First-principles data

crystal  symmetry  system  theory  remark  highest phonon wavenumber at q = 0 (without LO–TO splitting) [cm-1]
MgNi₂Ga  P4/mmm, #123  on the lattice of MgPd2Ga  DFT (PBEsol)  without LO-TO splitting  269